Compound & Functional & Remark & one-step enthalpy of the transition state relative to the reactants at 298 K [kJ/mol] \\
\hline
gas-phase reaction SnEtCl3 → SnHCl3 + C2H4 & ωB97M(2)//PBE0-D3(BJ) & not checked against measurements & 318.2 \\